Computed values

compound; space group; case; theory; remark; result
gaseous 1,5-cyclooctadiene (cod); -; "C atom (bonded to H and 2 C; one of 4 alike), isolated molecule"; r2SCAN ΔSCF on r2SCAN+rVV10 geometries; -; "core-level C 1s binding energy (from the vacuum level, calibrated to one measured line) 289.93 eV; core-level C 1s binding-energy shift (relative to C bonded to 4 H in gaseous CH4) -0.91 eV; initial-state part of the C 1s shift (relative to C bonded to 4 H in gaseous CH4) 0.38 eV; final-state (screening) part of the C 1s shift (relative to C bonded to 4 H in gaseous CH4) -1.29 eV"
zinc oxide; -; point defect v_O, total magnetic moment 0 μB for q = +2 and 1 μB for q = +1; HISS; "one charge is never the lowest (negative U); such barriers missed their lab check, and real ones can be far lower"; classical capture barrier from the configuration-coordinate curves (hole capture at charge +1) 0.31 eV
amorphous InGaZnO4 (cooled at 270 K/ps); -; O atom (bonded to 2 In and 2 Zn at 1.95 to 2.27 Å), defect-free, quenched sample 2; LAK on r2SCAN geometries; "such values missed their lab check; a learned potential made the glass"; quadrupole coupling C_Q of ¹⁷O 2.33 MHz
single gas-phase pair of neutral Lu and W atoms; -; collision treated classically, repulsive wall only, lowest state found, as a function of relative translational energy; scalar-relativistic LDA; not checked against measurements; "momentum-transfer cross section (at 100 eV) 4.92 Å²; momentum-transfer cross section (at 300 eV) 3.36 Å²; momentum-transfer cross section (at 1000 eV) 2.07 Å²; momentum-transfer cross section (at 3000 eV) 1.24 Å²"
the gas-phase dissociative ionization e⁻ + IrCl(CO)3 → IrCl(CO)2 + CO⁺ + 2 e⁻; -; -; ωB97M-V//ωB97X-D3(BJ); not checked against measurements; thermochemical threshold energy at 0 K 15.68 eV
unsupported 5-cation-layer Hf₀.₅Zr₀.₅O₂ (1̄11) slab cleaved from the monoclinic P21/c phase; -; 1 NH₃ adsorbed on each side of the slab per 44 Å² cell, alternating Hf and Zr cation planes; r2SCAN+rVV10; "not checked against measurements; sensitive to the arrangement of H; the k-mesh can miss a band edge"; electron affinity (from the bulk band edge, mean of both faces) 1.42 eV
cuprostibite (dicopper antimonide); -; -; DFT (r2SCAN); not checked against measurements; "share of the Fermi surface area (open sheets) 80 %; share of the Fermi surface area (closed hole pockets) 18 %; share of the Fermi surface area (closed electron pockets) 2 %"
dissociative electron attachment to gas-phase WF₅(OH) yielding WF₄(OH)⁻ + F; -; -; PBE0-D3(BJ)//ωB97X-D3(BJ); "not checked against measurements; a ground state's spin is unsure"; thermochemical threshold energy at 0 K 2.95 eV
hydroxyl-terminated α-Al₂O₃(0001) at a bridging OH coverage of 15.3 nm⁻²; -; "Cl atom (bonded to Al; accepting 2 H bonds from O; one of 3 alike) of intact adsorbed AlCl3, surface coverage 0.73 nm⁻²"; HSE06 ΔSCF on r2SCAN+rVV10 geometries; its lab check passed, but had no case like this; core-level Cl 2p3/2 binding energy (from the vacuum level of the adsorbate-free surface, calibrated to one measured line) 203.67 eV
amorphous Ga2O3; -; "Ga atom (neighbours O at 1.84, 1.98, 1.98 and 2.01 Å; H at 1.60 Å; nearest metal Ga at 2.92 Å; 1.6 Å from the defect) at an O vacancy holding two H (charge 0; as two H on metals; the missing O was bonded to 3 Ga; nearest metals Ga at 1.6 Å, Ga at 1.8 Å, Ga at 2.7 Å, Ga at 2.8 Å and Ga at 3.4 Å)"; HSE06 ΔSCF on r2SCAN geometries; "not checked against measurements; a learned potential made the glass"; core-level Ga 2p binding-energy shift (relative to its element's mean in the defect-free film) 0.04 eV
cubic iridium; Fm3̄m, no. 225; free-standing 1.78 nm thick (111) film, 8-atomic-layer slab, ordered O adsorption on the top side at a coverage of 7.8 × 10¹⁴ atoms/cm², conduction along [12̄1] at 300 K; DFT (r2SCAN); not checked against measurements; "ballistic conductance per width (Fermi level shifted by -0.2 eV) 34.1 G₀/nm; ballistic conductance per width (Fermi level shifted by -0.1 eV) 33.1 G₀/nm; ballistic conductance per width (Fermi level shifted by +0.1 eV) 32.9 G₀/nm; ballistic conductance per width (Fermi level shifted by +0.2 eV) 32.9 G₀/nm"
amorphous In-Ga-Zn oxide (In:Ga:Zn = 1:1:4); -; "Zn atom (bonded to 4 O; 3.85 Å from the defect) at interstitial H (charge -1; as H on metal; nearest metals In at 1.8 Å, Ga at 2.4 Å, Zn at 2.6 Å, Zn at 2.7 Å and Ga at 3.3 Å)"; HSE06 on r2SCAN geometries; "such values missed their lab check; a learned potential made the glass; usually not the lowest form at this charge"; quadrupole coupling C_Q of ⁶⁷Zn -21.3 MHz
Ge-Ge bond-breaking attack of OH⁻(aq) on the GeH(OH)₂-GeH₃ cluster model of germanium; -; with 3 extra explicit water molecules and 1 M etchant, via an associative route; B3LYP-D4/C-PCM; "this method missed its lab check; ωB97M-V's barriers for Ge and SiGe are far above those from measured etch rates"; Gibbs energy rise at 25 °C (between the two points that set ωB97M-V's barrier) 82.4 kJ/mol
gas-phase reaction TaO(OH)3 → TaO(OH)2 + OH; -; -; PBE0-D3(BJ); -; "Ta-O distance to the leaving ligand in the reactant 1.901 Å; total Wiberg-Mayer bond order to the leaving ligand 0.95; relaxed force constant of the bond that breaks 401 N/m; Bader charge on the leaving ligand in the reactant -0.61 e; electronic dissociation energy to unrelaxed fragments 544 kJ/mol"
amorphous In-Zn-O with In:Zn = 1:3; -; "In atom (bonded to 5 O; 3.96 Å from the defect) at interstitial H (charge -1; as H on metal; nearest metals Zn at 1.6 Å, Zn at 1.9 Å, In at 2.7 Å, Zn at 2.9 Å and Zn at 2.9 Å)"; LAK on r2SCAN geometries; "such values missed their lab check, which had only other elements; a learned potential made the glass; usually not the lowest form at this charge; includes a lasting rearrangement of the glass"; quadrupole coupling C_Q of ¹¹⁵In -116 MHz
the Σ11 (332)[1-10] symmetric tilt grain boundary in diamond-cubic C; -; -; DFT-PBEsol; from thin grains and few k-points, so it can be tenths of an eV off; "highest occupied level relative to the bulk valence band maximum -0.21 eV; lowest empty level relative to the bulk conduction band minimum -0.16 eV"